Simulation summary

Calculations on ordered W0.5Mo0.5O3 (space group #14) with r2SCAN+U yield a formation energy of -2.02 eV per atom.
Calculations on Nb2O5 (space group #119) with r²SCAN yield a formation energy of -2.84 eV per atom. As measured, Nb2O5 (phase not stated) has a formation enthalpy of -1900 kJ/mol (298 K).
With r²SCAN, we obtain for RbAgZrSeS2 (space group #11) a formation energy of -1.37 eV per atom.
With r²SCAN, we obtain for Zn3BN3 (space group #123) a formation energy of -0.13 eV per atom.
With r2SCAN+rVV10, we obtain for Nb3WSe8 (space group #8) a formation energy of -0.90 eV per atom.
Calculations on Y3Ge7 (space group #65) with r²SCAN yield a formation energy of -0.53 eV per atom.
Calculations on CaSc7In8Te16 (space group #12) with r²SCAN yield a formation energy of -1.01 eV per atom.
Calculations on Mg10Ni5Sc4O21 (space group #12) with HSE06 yield a formation energy of -2.67 eV per atom.
Calculations on ScAsS (space group #62) with r²SCAN yield a formation energy of -1.46 eV per atom.
With r²SCAN, we obtain for Ta2AlSi2 (space group #127) a formation energy of -0.38 eV per atom.
Calculations on YScCu5Be2Al3 (space group #5) with r²SCAN yield a formation energy of -0.36 eV per atom.
Calculations on MoGe2 (space group #180) with r²SCAN yield a formation energy of -0.06 eV per atom.